Simulation summary

| Crystal | Case | Functional | Remark | Result |
|---|---|---|---|---|
| an extra W atom in amorphous SiO2 | charge +1, mean over cells | r2SCAN meta-GGA | a learned potential made the glass | atoms-in-molecules charge of W in the pre-migration state 1.42 e; net spin moment at the start of migration 2 Bohr magnetons; d<sub>NN</sub>(W) in the initial state of migration 1.88 Å; strain energy of the glass in the initial state of migration 8.01 eV |
| W(110)/m-HfO<sub>2</sub>(010)/W(110) (+5.6 O/nm²) | W atom (bonded to 1 H at 1.86 Å and 10 W at 2.66 to 3.23 Å; bonded to the added H; 2.1 Å into the electrode from the electrode's outer plane) at interstitial H (3.3 Å into the electrode from the electrode's outer plane) in a stack | r2SCAN meta-GGA | one small model of the interface | ground-state QTAIM charge of W 0.17 e |